1. ordered Cd0.25Mg0.75Te0.25S0.25Se0.5 in Amm2, No. 38: MGGAC hole mass (harmonic mean over directions) 0.475 m_e
2. ordered Cs1.5Rb0.5AuP in Pm, No. 6, (001) in-plane biaxial strain of -3%: r2SCAN (remark: without LO-TO splitting) top optical phonon 304 cm⁻¹
3. NaAgF2 in P63/mmc, No. 194: r2SCAN+D4 energy of formation -2.06 eV per atom
4. LiSb3O4Cl2 in Amm2: MACE-MPA-0 (machine-learned potential) volume 17.2 Å³ per atom
5. Sc4TiVCo6 in C2/m, No. 12: PET-OMat-S (machine-learned potential) lowest optical phonon at the zone centre (negative if imaginary) 89.52 cm⁻¹
6. rhombohedral LaFeO3: HSE06 (remark: doubtful) calculated band gap 1.93 eV
7. ordered K0.25Rb0.25Li0.5I in Amm2, No. 38: r2SCAN hole mass (harmonic mean over directions) 1.030 m_e, highest zone-centre vibration of the computed cell 314.0 cm⁻¹
8. LuNbO4 in P2/c, No. 13: r2SCAN lattice constant a 5.051 Å, lattice constant b 5.358 Å, lattice constant c 5.246 Å, density 7.797 g/cm³, mean distance to the nearest neighbour 1.960 Å, β of the conventional cell 95.32 °